Simulation summary

formula & symmetry & case & theory & remark & result \\
\hline
2H-WSe$_2$ & - & iron at the tungsten position (Fe$_\text{W}$) & r²SCAN+rVV10 with HSE06 band edges & this method missed its lab check on levels & zero-phonon line energy E$_{ZPL}$ for capture of a hole by the defect with charge -1 0.77 eV; relaxation energy E$_{rel}$ (hole capture, initial charge -1) 0.01 eV; full width at half maximum of the emission band at 300 K for hole capture at charge -1 0.05 eV \\
thermal ALD of rhodium on Rh(111) with RhF$_6$ as the precursor, followed by CH$_3$CH$_2$I and then H$_2$ & - & doses: 10 Pa for 2 s then 100 Pa for 10 s then 100 Pa for 10 s, with 5 s purges & a mean-field microkinetic model on r²SCAN+rVV10//rev-vdW-DF2 (worse than guessing on published processes) & this model missed its lab check; saturation is unsure, as dense layers rebuild the surface; the slab's lower magnetic state isn't used; self-limited growth & net GPC (Rh, 100 °C) 3.5 atoms/nm²; net GPC (Rh, 300 °C) 0.38 atoms/nm²; net GPC (Rh, 400 °C) 0.64 atoms/nm² \\
amorphous InGaZnO4 of low density (4.75 g/cm³) & - & In atom (neighbours O at 2.09, 2.09, 2.10 and 2.24 Å; nearest metal Ga at 3.09 Å; 1.73 Å from the defect) at an O vacancy (charge +1; the missing O was bonded to 1 In and 2 Ga; nearest metals In at 1.7 Å, Ga at 1.8 Å, Ga at 2.3 Å, Ga at 3.2 Å and Ga at 3.6 Å) & r2SCAN & not checked against measurements; a learned potential made the glass; this method's Ga and In couplings were 30 to 70% too small in two measured radicals; the isotropic part lacks core polarization; this form is never the stable one in HSE06 & ¹¹⁵In hyperfine tensor average (A$_{xx}$ + A$_{yy}$ + A$_{zz}$)/3 1666 MHz; ¹¹⁵In hyperfine interaction along the principal axis of weakest coupling 1616 MHz; A$_{mid}$(¹¹⁵In) (hyperfine principal value of intermediate magnitude) 1620 MHz; ¹¹⁵In hyperfine coupling tensor principal component (largest in magnitude) 1761 MHz \\
monoclinic HfO2 & P21/c & Sn on Hf's site, net spin 1 μB at charge +1 and 0 μB at charge 0 & DD-r²SCAN & the host also self-traps holes; such values missed their lab check & Franck-Condon photoionization energy for hole release from charge +1 1.98 eV \\
transition state of the gas-phase reaction Al(CH3CH(CH3)O)(CH3)2 + Si(OCH3)(OSiH3)3 → Al(OSi(OSiH3)3)(CH3CH(CH3)O)(CH3) + C2H6 & - & singlet path; second reactant: a molecular model of a methoxy group; surface modeled: silica & ωB97X-D3(BJ) & - & forming C-C bond distance 2.42 Å; Mayer bond order of the nascent C–C bond 0.37 \\
clean (110) surface of RuAl & - & C atom (in CH3; bonded to 3 H, and to 2 Ru of the surface) of reacted SiMe3(NHSiMe3) (split into C5H16NSi2 (on Ru) and CH3 (on Ru)), adsorbed at an areal density of 1.00/nm² & PBEsol ΔSCF on r²SCAN+rVV10 geometries & its lab check passed, but had no case like this; other products may be lower & C 1s XPS peak position on a Fermi-referenced binding-energy scale calibrated with one measured line 284.01 eV \\
Ti2N & P42/mnm & W migration by the vacancy mechanism, on Ti's site, paired with a vacancy of Ti & PBEsol on r²SCAN geometries & not checked against measurements; activation energies built on it missed their lab check & migration energy for three-dimensional diffusion 3.62 eV; E$_{saddle}$,max (solute hops) − E$_{min}$ (solute–vacancy pair) 3.62 eV \\
the gas-phase ligand exchange MoF6 + Al(C2H5)3 → Mo(C2H5)F5 + Al(C2H5)2F & - & - & PW6B95-D3(BJ)//ωB97X-D3(BJ) & not checked against measurements & ΔH‡(298 K) relative to separated reactants on the singlet surface -16.5 kJ mol⁻¹ \\